{"compound": "La₂TeI₂", "system": "2D form", "method": "r2SCAN meta-GGA", "electronic density of states near the Fermi level (within about 0.2 eV) [states/eV per atom]": 0.437}
{"compound": "ruthenium cobalt silicide (RuCo₂Si₆)", "space_group": "P-3m1, no. 164", "method": "GGA-PBE", "remark": "doubtful: it includes the strain energy of another functional's geometry", "E_f [eV atom⁻¹]": -0.39}
{"compound": "HfGeO4", "space_group": "Cmmm", "method": "r2SCAN+D3(BJ)", "hole effective mass (harmonic mean over directions) [m_0]": 1.713, "Hill shear modulus [GPa]": 124.3, "E_VRH [GPa]": 318.3, "Hill-averaged Poisson ratio": 0.281, "longitudinal wave velocity of the polycrystalline aggregate [km s⁻¹]": 7.133}
{"compound": "CrMoN2", "space_group": "Pmm2", "system": "-1% biaxial strain in the (001) plane", "method": "r2SCAN meta-GGA", "electronic density of states near the Fermi level (within about 0.2 eV) [states/eV per atom]": 0.590, "average Fermi velocity [10⁵ m/s]": 3.662}
{"compound": "copper tantalum oxide (CuTaO₃)", "space_group": "Cmcm, no. 63", "method": "PW91", "remark": "doubtful: it relaxed to a cell whose proportions differ from the given one's by over 8%", "E_f [eV atom⁻¹]": -2.01}
{"compound": "lanthanum lutetium selenide (LaLuSe₃)", "space_group": "P2₁/m, no. 11", "method": "MACE-MPA-0+D3(BJ) (machine-learned potential)", "remark": "doubtful: it relaxed to a cell whose proportions differ from the given one's by over 8%", "bulk modulus K [GPa]": 45}
{"compound": "Mo₂S₃Se", "space_group": "P-3m1, no. 164", "method": "GFN1-xTB (tight binding)", "remark": "doubtful: it relaxed to a cell whose proportions differ from the given one's by over 8%", "total energy with respect to the P3m1-ordered phase [meV/atom]": 5.341}
{"compound": "indium copper oxide (InCu₇O₄)", "space_group": "C2/m, no. 12", "method": "PBE+D3(BJ)", "hole effective mass (harmonic mean over directions) [m_0]": 1.382}